Calculated properties

Formula, System, Theory, Remark, Result
a-Si3N4 with F and NH (rearranged structure), "one impact of a neutral 15 eV Ar atom, incident along the normal, aimed at a point 0.1 Å from the middle of the widest gap between the top atoms, on a line that passes 0.24 Å from H 1.7 Å below the top and 0.37 Å from N 2.5 Å below the top, slab at 0 K, at the moment of the greatest force on the projectile", r²SCAN+rVV10 on r²SCAN geometries, "not checked against measurements; one trajectory, not a mean; a learned potential made the glass", potential energy (relative to the slab at rest and the projectile far away) 5.13 eV
gaseous GaMe2(CH2Ph), name: (benzyl)dimethylgallium, G0W0@ωB97X-D3(BJ)//ωB97X-D3(BJ), -, "binding energy of occupied level 1 (counted from the highest, with levels of like energy grouped) 8.1 eV"